Simulation summary

formula & system & theory & remark & segregation energy from a substitutional site in bulk Ru (negative if bound) [eV] \\
\hline
Co in hcp Ru at the symmetric tilt grain boundary with boundary plane (10-11) and rotation axis [1-210] & Ru-site substitution at the loosest site, GB area per solute 0.66 nm² & r²SCAN & this method missed its lab check & 0.10 \\
Ti at the Ru(0001)/β-Si3N4(0001) coincidence interface & substitutional on Ru (0.9 Å from the interface plane, one solute per 1.58 nm²), 25:3 commensurate cells, misorientation 30°, Si3N4 strains 2.6% and 2.6% & r²SCAN & not checked against measurements; an idealized interface, with no sites tried inside the Si3N4 & -1.06 \\